With DFT (r2SCAN), we obtain for tetragonal Ga5Ir4Pd (P4/mmm) a N(E_F) of 0.21 per eV per atom.
With DFT (r2SCAN), we obtain for tetragonal CaCu3Sc2 (P4/mmm) a N(E_F) of 0.67 per eV per atom.
Calculations on Ca2LaAu6 (P6/mmm) with DFT (r2SCAN) yield a N(E_F) of 0.52 per eV per atom.
With DFT (r2SCAN), we obtain for Ca2MnIr3Ga4 (P-4m2) a N(E_F) of 0.46 per eV per atom.